Calculated properties

Calculations on MgMnP in P4/nmm with DFT-LDA yield a DOS near E$_F$ (about ±0.4 eV) of 0.570 states/eV per atom, a degree of spin polarisation around E$_F$ of -5.41 % and a highest spin moment of any atom of 1.904 μB. Calculations on Be substituting for Al (site 1 of 2) in D022 TaAl3 in I4/mmm (3.7% Be) with HSE06 hybrid DFT yield a DOS near E$_F$ (about ±0.4 eV) of 0.158 states/eV per atom. With DFT (PBEsol), we obtain for a neutral Si-on-Ta antisite in HfTa2WSi2 in Fmm2 (36-atom cell) a DOS near E$_F$ (about ±0.4 eV) of 0.593 states/eV per atom. With r2SCAN meta-GGA, we obtain for MoIr4Cu3Al4 in C2 a DOS near E$_F$ (about ±0.4 eV) of 0.448 states/eV per atom. With DFT (PBEsol), we obtain for a neutral Ge vacancy in Cu2GeTe3 in Fdd2 (24-atom cell) a DOS near E$_F$ (about ±0.4 eV) of 0.468 states/eV per atom. With r2SCAN meta-GGA, we obtain for TiTa2NbO8 in Pmm2 a DOS near E$_F$ (about ±0.4 eV) of 0.232 states/eV per atom. With HSE06 hybrid DFT, we obtain for half-Heusler MgNiSb in F-43m a DOS near E$_F$ (about ±0.4 eV) of 0.367 states/eV per atom. Calculations on Ni substituting for Fe (next to 2 Fe and 10 Mn) in Mn13Fe3 in Amm2 (1 in 6) with r²SCAN+rVV10 yield a DOS near E$_F$ (about ±0.4 eV) of 0.715 states/eV per atom, a degree of spin polarisation around E$_F$ of -55.11 %, a net μ$_{spin}$ per cell of 113.1 μB and a highest spin moment of any atom of 3.857 μB. Calculations on hexagonal scandium nickel silicide (Sc$_2$Ni$_3$Si) in P6$_3$/mmc with SOGGA yield a DOS near E$_F$ (about ±0.4 eV) of 0.620 states/eV per atom. Calculations on the point defect Ta$_{\mathrm{Ru}}$ in hexagonal ruthenium boride (Ru$_2$B$_3$) in P6$_3$/mmc (sublattice concentration 1/16) with r2SCAN meta-GGA yield a DOS near E$_F$ (about ±0.4 eV) of 0.221 states/eV per atom. With optPBE-vdW, we obtain for the point defect Sc$_{\mathrm{Ti}}$ in cubic intermetallic Ti$_3$Sn in Pm-3m (4.17% Sc doping) a DOS near E$_F$ (about ±0.4 eV) of 1.503 states/eV per atom. With DFT (PBEsol), we obtain for the point defect Si$_{\mathrm{Pt}}$ in fluorite-type platinum dialuminide in Fm-3m (sublattice concentration 1/8) a DOS near E$_F$ (about ±0.4 eV) of 0.335 states/eV per atom.